Calculated properties

We ran DFT (PBEsol) on barium calcium tin oxide (Ba₄CaSn₃O₁₂) in #229 and found that its lattice constant a is 8.402 Å.
We ran DFT (PBEsol) on Pb₈Sn₂S₅Se₅ in #2 and found that its lattice constant a is 4.212 Å, its lattice constant b is 7.298 Å and its lattice constant c is 17.41 Å.
We ran r2SCAN meta-GGA on the Ti-Nb-Ru-Al compound TiNbRuAl₅ in #123 and found that its lattice constant a is 3.809 Å, its lattice constant c is 8.438 Å, its density is 5.109 g/cm³, its mean distance to the nearest neighbour is 2.694 Å and its mean distance from Nb to its 12 nearest neighbours is 2.828 Å.
We ran r2SCAN meta-GGA on Fe substituting for Ta in TaSi2 in P3212 (1 in 9) and found that its lattice constant a is 4.726 Å, its lattice constant c is 6.544 Å, its mean distance from the doped site to its 10 nearest neighbours is 2.631 Å and its change in volume per atom is -2.133 %.
We ran HSE06 hybrid DFT on the Se_{N} defect in AgCNS in #58 (1-in-8 replacement) and found that its lattice constant a is 7.376 Å, its lattice constant b is 11.75 Å, its lattice constant c is 4.224 Å, its mean distance from the doped site to its nearest neighbour is 1.753 Å and its change in volume per atom is 3.866 %.
We ran r2SCAN meta-GGA on the Sr-Ca-Zn compound Sr₂CaZn₉ in #12 and found that its lattice constant a is 9.706 Å, its lattice constant b is 5.604 Å and its lattice constant c is 9.265 Å.
When the Sb_{Ge} defect in cobalt gallium germanide (Co₄Ga₃Ge) in #146 (1-in-4 replacement) is calculated with r2SCAN meta-GGA, the lattice constant a is 6.577 Å, the lattice constant c is 7.961 Å, the mean distance from the doped site to its 13 nearest neighbours is 2.721 Å and the change in volume per atom is 2.052 %.
When Fe substituting for Cu in stannite Cu2CdGeSe4 in I-42m (1 in 8) is calculated with r2SCAN meta-GGA, the lattice constant a is 5.782 Å, the lattice constant c is 11.13 Å, the mean distance from the doped site to its 4 nearest neighbours is 2.428 Å and the change in volume per atom is 0.689 %.
When In substituting for Si in LaPdZn2Si in Imm2 (20% In) is calculated with r2SCAN meta-GGA, the lattice constant a is 4.334 Å, the lattice constant b is 4.395 Å, the lattice constant c is 10.14 Å, the mean distance from the doped site to its 5 nearest neighbours is 2.723 Å and the change in volume per atom is 2.655 %.
When the Ir_{Ti} defect in Cu3Au-type TiPt₃ (1-in-8 replacement) is calculated with r2SCAN meta-GGA, the lattice constant a is 3.921 Å, the mean distance from the doped site to its 12 nearest neighbours is 2.794 Å and the change in volume per atom is 0.010 %.
We ran r2SCAN meta-GGA on the Zn_{Ga} defect in niobium indium gallium boride (Nb₄InGaB₂) in #187 (1-in-4 replacement) and found that its lattice constant a is 3.227 Å, its lattice constant c is 14.05 Å, its mean distance from the doped site to its 6 nearest neighbours is 2.828 Å and its change in volume per atom is -0.018 %.
When the Cd_{Ag} defect (3-fold site) in silver lead oxide (Ag₅Pb₂O₆) in #162 (1-in-10 replacement) is calculated with r2SCAN meta-GGA, the lattice constant a is 5.958 Å, the lattice constant c is 6.491 Å, the mean distance from the doped site to its 3 nearest neighbours is 2.215 Å and the change in volume per atom is 0.719 %.
We ran r2SCAN meta-GGA on vanadium molybdenum germanide (V₂MoGe₂) in #127 and found that its lattice constant a is 6.588 Å, its lattice constant c is 3.307 Å, its density is 7.938 g/cm³, its mean distance to the nearest neighbour is 2.505 Å and its mean distance from V to its 6 nearest neighbours is 2.553 Å.
We ran r2SCAN meta-GGA on the Cd_{Al} defect in Al₄PAsSb₂ in #82 (1-in-16 replacement) and found that its lattice constant a is 5.876 Å, its lattice constant c is 11.83 Å, its mean distance from the doped site to its 4 nearest neighbours is 2.694 Å and its change in volume per atom is 1.028 %.
We ran r2SCAN meta-GGA on ScVPd14 in P4/mmm and found that its lattice constant a is 5.521 Å and its lattice constant c is 7.877 Å.
When the Zn_{Ni} defect (site 3 of 3) in Sc-Ni compound ScNi₇ in #187 (1-in-21 replacement) is calculated with DFT (PBEsol), the lattice constant a is 5.049 Å, the lattice constant c is 4.116 Å, the mean distance from the doped site to its 12 nearest neighbours is 2.549 Å and the change in volume per atom is 0.863 %.
We ran r2SCAN meta-GGA on the P_{As} defect (next to 1 Ga and 3 In) in In₆GaAs₃Sb₄ in #1 (1-in-6 replacement) and found that its lattice constant a is 4.443 Å, its lattice constant b is 9.948 Å, its lattice constant c is 10.88 Å, its mean distance from the doped site to its 4 nearest neighbours is 2.564 Å and its change in volume per atom is -0.777 %.
We ran HSE06 hybrid DFT on La2TaNbO8 in C2 and found that its lattice constant a is 7.268 Å, its lattice constant b is 11.49 Å and its lattice constant c is 5.164 Å.
We ran r2SCAN meta-GGA on the Si_{Cd} defect in cadmium germanium diphosphide chalcopyrite (1-in-10 replacement) and found that its lattice constant a is 5.759 Å, its lattice constant c is 10.75 Å, its mean distance from the doped site to its 4 nearest neighbours is 2.299 Å and its change in volume per atom is -0.796 %.
We ran r2SCAN meta-GGA on Ge substituting for W in scheelite-type BaWO4 in I41/a (1 in 4) and found that its lattice constant a is 5.641 Å, its lattice constant c is 12.68 Å and its change in volume per atom is -0.313 %.
When the Cu_{Pd} defect in Co-Pd-Ni compound Co₃PdNi₄ in #25 (1-in-4 replacement) is calculated with r2SCAN meta-GGA, the lattice constant a is 2.491 Å, the lattice constant b is 3.526 Å, the lattice constant c is 10.10 Å, the mean distance from the doped site to its 12 nearest neighbours is 2.546 Å and the change in volume per atom is -1.137 %.
When GaAlBN3 in Cmc21 is calculated with r2SCAN meta-GGA, the lattice constant a is 2.947 Å, the lattice constant b is 15.44 Å and the lattice constant c is 4.800 Å.
We ran r2SCAN meta-GGA on the Ge_{Ga} defect (next to 6 Ga, 3 Rh, 4 Ru and 1 Sc) in Sc-Ru-Rh-Ga compound ScRu₂RhGa₄ in #166 (1-in-16 replacement) and found that its lattice constant a is 4.281 Å, its lattice constant c is 22.03 Å, its mean distance from the doped site to its 14 nearest neighbours is 2.804 Å and its change in volume per atom is 0.624 %.
We ran r2SCAN meta-GGA on the Sn_{Al} defect (site 2 of 3) in Ga₅Al₃N₇P in #8 (1-in-6 replacement) and found that its lattice constant a is 12.16 Å, its lattice constant b is 3.264 Å, its lattice constant c is 11.30 Å, its mean distance from the doped site to its 4 nearest neighbours is 2.172 Å and its change in volume per atom is 3.270 %.